Calculated properties

antifluorite dirubidium sulfide, ε$_{biax}$ = -1.2% in the (110) plane by DFT (PBEsol) -> energy relative to the unstrained cell 1.354 meV/atom, mean in-plane stress, positive in tension -0.366 GPa
B2 ScCu by DFT (PBEsol) -> density of states within about 0.2 eV of the Fermi level 0.663 states/eV per atom, mean Fermi velocity 4.940 10⁵ m/s, shear modulus (Hill average) 43.98 GPa, Young's modulus (Hill average) 114.7 GPa, elastic constant C11 142.3 GPa, elastic constant C12 75.27 GPa
L12 TiZn$_{3}$ by DFT (PBEsol) (remark: without LO-TO splitting) -> top optical phonon 265 cm-1
GaAlN2 (P4/mmm), -3% uniaxial strain along [001] by PET-OMat-S (machine-learned potential) -> energy relative to the unstrained cell 6.921 meV/atom, uniaxial stress, positive in tension -8.592 GPa